Formula & Symmetry & Theory & Remark & Mixing energy relative to Ti3RhCo8 and Ti3RhIr8 in the P2/m structure [meV/atom] \\
\hline
Ti3RhCo4Ir4 & P2/m & LDA & doubtful: it includes the strain energy of another functional's geometry & 12.90 \\